Calculated properties

We ran r2SCAN on the (100) surface of MgCdTe2 (P-4m2) and found that its adsorption energy of whole CH4 in r2SCAN is -0.23 eV.
When Sn₂SiSe₆ (Ibam) is calculated with HSE06, the calculated band gap is 1.9 eV.
We ran r2SCAN on intermetallic GdNi₂Al₃ (P6/mmm) and found that its spin polarisation of the current, negative for the minority spin is 7 %, its lowest plasma frequency of any direction is 3.24 eV, its highest plasma frequency of any direction is 4.39 eV, its resistivity times mean free path is 20.0 10⁻¹⁶ Ω m², its resistivity times mean free path, along the best axis is 14.9 10⁻¹⁶ Ω m² and its resistivity times mean free path, along the worst axis is 24.0 10⁻¹⁶ Ω m².
We ran r2SCAN+rVV10 on praseodymium palladium antimonide (Pr₅PdSb₂) (Pnma) and found that its energy of formation is -1.0 eV per atom.
When the LaNiB₃O₇ (221) surface (Cmme) is calculated with r2SCAN+U+rVV10, the ionization potential is 6.2 eV.
When a Na dopant on a Mg site in magnesium boride (MgB₇) (Imma) is calculated with r2SCAN, against HSE06's band edges, the defect's deepest level, from the nearer band edge is 0.79 eV and the dopant acceptor level above the valence-band top is 0.79 eV.
We ran G0W0 from r2SCAN (with r2SCAN's spin-orbit coupling added) on indium gallium oxide (In₃GaO₆) (R3̄) and found that its calculated least direct gap by G0W0 with spin-orbit coupling is 3.49 eV and its calculated excess of the least direct gap over the band gap by G0W0 with spin-orbit coupling is 0.10 eV.
We ran learned potential, on a structure that it relaxed and DFT didn't on the (301̄) facet of hafnium tantalum nitride (HfTa₃N₆) (P2₁/m) (slab: large) and found that its adsorption energy of H by a learned potential, on a structure that it relaxed and DFT didn't is -0.736 eV.